Computed values

## Pb2SnTiO6 (R3m)
DFT-HSE06 results
calculated smallest direct gap: 3.825 eV